First-principles data

Compound  Theory  Remark  Excess energy of Cl on a substitutional site over the most favorable Cl configuration there [eV]  Relative energy of the Cl interstitial or interstitialcy, referenced to the most stable Cl state there [eV]
Cl diffusion along the Σ5 (210)[001] symmetric tilt grain boundary in bcc Mo  RPBE  the same calculation in r2SCAN missed its lab check  0.00  0.68